DFT results

hybrid DFT (HSE06) predicts that K3Tl(TeO3)2 [P-3] has a ΔH$_f$ of -1.3 eV atom⁻¹.
DFT (PBEsol) gives orthorhombic La$_3$Ni$_3$Zn [Cmcm, orthorhombic] a net magnetic moment μ of 0.0 μB/atom.